full-Heusler Co<sub>2</sub>FeAl, In-for-Co substitution, 1/16 substitution; DFT (PBEsol); spin polarization P close to the Fermi level: -32.42 %; total spin moment m<sub>s</sub> of the cell: 39.21 μB; maximum local spin moment: 2.724 μB
CoCu<sub>2</sub>Al<sub>2</sub> (space group I4mm), (110) face, 6.3 Å thick film; DFT (PBEsol) (remark: doubtful); spin polarization P close to the Fermi level: -28.93 %
Pt<sub>6</sub>Ni<sub>5</sub>Si (space group C2/m), Fe-for-Ni substitution (site 3 of 3), 1/15 substitution; DFT (PBEsol); spin polarization P close to the Fermi level: -32.02 %; maximum local spin moment: 3.006 μB
Cu<sub>2</sub>CoTi<sub>3</sub>S<sub>8</sub> (space group R-3m), Br-for-S substitution (next to 1 Cu and 3 Ti), 1/16 substitution; r2SCAN meta-GGA (remark: doubtful); spin polarization P close to the Fermi level: -17.88 %; total spin moment m<sub>s</sub> of the cell: 1.43 μB
Mg<sub>2</sub>MnAu<sub>9</sub> (space group P4/mmm), neutral Au vacancy (site 1 of 4), supercell of 24 atoms; r2SCAN meta-GGA; spin polarization P close to the Fermi level: -6.31 %; total spin moment m<sub>s</sub> of the cell: 9.543 μB; maximum local spin moment: 4.513 μB
CoPt2Pd (space group P4/mmm), (110) surface, 3.8 Å film; r2SCAN meta-GGA (remark: doubtful); spin polarization P close to the Fermi level: -47.17 %
WV3Se8 (space group Cm), sheet, 2 layers; rVV10 (remark: doubtful); spin polarization P close to the Fermi level: 7.95 %
A15 V3Au (space group Pm-3n), Pt substituting for Au, 1 in 8; r2SCAN meta-GGA; spin polarization P close to the Fermi level: 20.10 %; maximum local spin moment: 0.632 μB
AlB2-type HfB<sub>2</sub> (space group P6/mmm), Mn-for-Hf substitution, 1/8 substitution; r2SCAN meta-GGA (remark: doubtful); spin polarization P close to the Fermi level: 37.69 %
Heusler TbPd2Sn, (110) slab, 9.5 Å film; DFT (PBEsol); spin polarization P close to the Fermi level: -74.52 %; maximum local spin moment: 5.859 μB
Ru2Ni2Cu3 (space group R3m), (11-20) surface, 6.4 Å film; AM05 (remark: doubtful: the smearing may have much effect on the result); spin polarization P close to the Fermi level: -8.63 %; maximum local spin moment: 0.290 μB
InNi4Tm (space group F-43m, #216), neutral thulium vacancy, 24-atom cell; r2SCAN meta-GGA; spin polarization P close to the Fermi level: -38.52 %; maximum local spin moment: 1.703 μB
Heusler DyPd2Sn, (110) slab, 7.1 Å film; DFT (PBEsol) (remark: doubtful); spin polarization P close to the Fermi level: -80.70 %
Ti<sub>6</sub>SnSb<sub>2</sub>, (10-10) thin film, thickness: approx. 12 Å, indexing: ordered cell, substitution: Zr for outermost Ti; DFT (PBEsol); spin polarization P close to the Fermi level: -12.47 %; maximum local spin moment: 0.564 μB
MnAu<sub>2</sub>Zn (space group Fm-3m), (110) face, 8.9 Å thick film; DFT (PBEsol) (remark: doubtful); spin polarization P close to the Fermi level: -20.97 %
FePt<sub>5</sub> (space group C2/m), Co-for-Pt substitution (site 2 of 3), 1/40 substitution; r2SCAN meta-GGA (remark: doubtful: the cells may be in different spin or electronic states, so their differences needn't come from the stated change); spin polarization P close to the Fermi level: -1.94 %; total spin moment m<sub>s</sub> of the cell: 3.449 μB